Computed values

CuIr3Hf4 in Pmm2; PBEsol; density of states N(E) averaged over approximately EF ± 0.4 eV: 0.615 states/eV per atom
AgTi2 in I4/mmm, yttrium-on-titanium substitution, 1 out of 18; WC; density of states N(E) averaged over approximately EF ± 0.4 eV: 0.797 states/eV per atom
1T-SiTe2 in P-3m1, Cd substituting for Si, 1 in 9; r²SCAN+rVV10 (remark: doubtful); density of states N(E) averaged over approximately EF ± 0.4 eV: 0.371 states/eV per atom
Pt7Mg in Fm-3m, copper-on-platinum substitution (next to 12 Pt), 1 out of 28; PBEsol; density of states N(E) averaged over approximately EF ± 0.4 eV: 0.992 states/eV per atom
Ti3Ni in Pm-3n, Co substituting for Ni, 1 in 8; r²SCAN+rVV10; density of states N(E) averaged over approximately EF ± 0.4 eV: 1.236 states/eV per atom
Mn2WSi in Fm-3m, niobium-on-tungsten substitution, 1 out of 8; r²SCAN+SOC; density of states N(E) averaged over approximately EF ± 0.4 eV: 0.532 states/eV per atom
Hf6Zr2N in Fm-3m, Mo substituting for Hf, 1 in 24; HSE06; density of states N(E) averaged over approximately EF ± 0.4 eV: 0.800 states/eV per atom
CrNi24Ge11 in P-62m; PBEsol; density of states N(E) averaged over approximately EF ± 0.4 eV: 0.655 states/eV per atom; electron spin polarization in an energy window around EF: 12.16 %; largest local magnetic moment (spin contribution): 2.302 μB
Nb4V2CN5 in P3m1; r²SCAN+SOC; density of states N(E) averaged over approximately EF ± 0.4 eV: 0.328 states/eV per atom
CoPdZn6 in P4/mmm, Pt substituting for Pd, 1 in 4; PBEsol (remark: doubtful: it relaxed to a cell whose proportions differ from the given one's by over 8%); density of states N(E) averaged over approximately EF ± 0.4 eV: 0.504 states/eV per atom; electron spin polarization in an energy window around EF: -1.68 %; total spin magnetic moment of the cell: 0.198 μB; largest local magnetic moment (spin contribution): 0.414 μB
Ti2MgC in R-3m, neutral magnesium-site vacancy, simulation box of 28 atoms; r²SCAN+D3(BJ) (remark: doubtful: the average over energy may be far from the value at the Fermi level itself, and can even change the other way); density of states N(E) averaged over approximately EF ± 0.4 eV: 0.503 states/eV per atom
LaY2Pd9 in P4/mmm, Lu substituting for Y, 1 in 4; HSE06; density of states N(E) averaged over approximately EF ± 0.4 eV: 0.233 states/eV per atom
SnZrScC in P-3m1; HSE06; density of states N(E) averaged over approximately EF ± 0.4 eV: 0.332 states/eV per atom
Ir7W in Fm-3m, neutral iridium-site vacancy (next to 12 Ir), simulation box of 32 atoms; OFR2; density of states N(E) averaged over approximately EF ± 0.4 eV: 0.780 states/eV per atom
cubic Laves phase Os2Th; LDA+SOC; density of states N(E) averaged over approximately EF ± 0.4 eV: 0.986 states/eV per atom
La2Ca3 in R-3m, neutral lanthanum antisite on the calcium site (next to 12 Ca), simulation box of 35 atoms; r²SCAN+rVV10; density of states N(E) averaged over approximately EF ± 0.4 eV: 1.314 states/eV per atom
AuTa4SiC2 in P-6m2, neutral gold-site vacancy, simulation box of 32 atoms; vdW-DF-cx; density of states N(E) averaged over approximately EF ± 0.4 eV: 0.461 states/eV per atom
HfZr3N4 in P-6m2, Ti substituting for Hf, 1 in 4; HSE06; density of states N(E) averaged over approximately EF ± 0.4 eV: 0.211 states/eV per atom
VTa2TiC3 in R3m; HSE06 (remark: doubtful: the average over energy may be far from the value at the Fermi level itself, and can even change the other way); density of states N(E) averaged over approximately EF ± 0.4 eV: 0.414 states/eV per atom
Fe3In in P63/mmc, neutral Fe-on-In antisite, 24-atom cell; PBEsol; density of states N(E) averaged over approximately EF ± 0.4 eV: 0.862 states/eV per atom; electron spin polarization in an energy window around EF: -32.33 %; total spin magnetic moment of the cell: 44.38 μB; largest local magnetic moment (spin contribution): 2.718 μB
AuIr2La3Mg3 in P31m, neutral lanthanum-site vacancy, simulation box of 27 atoms; HISS; density of states N(E) averaged over approximately EF ± 0.4 eV: 0.453 states/eV per atom
NbSe2 in P63/mmc, tantalum-on-niobium substitution (site 1 of 2), 1 out of 12; GFN1-xTB (tight binding); density of states N(E) averaged over approximately EF ± 0.4 eV: 0.973 states/eV per atom
In2Ni8P in P4/mmm, antimony-on-phosphorus substitution, 1 out of 4; BEEF-vdW; density of states N(E) averaged over approximately EF ± 0.4 eV: 0.857 states/eV per atom
FeMnGe in Pnma, silicon-on-germanium substitution, doped with 25% silicon; HSE06; density of states N(E) averaged over approximately EF ± 0.4 eV: 0.270 states/eV per atom; electron spin polarization in an energy window around EF: -3.51 %; total spin magnetic moment of the cell: 22.17 μB; largest local magnetic moment (spin contribution): 3.597 μB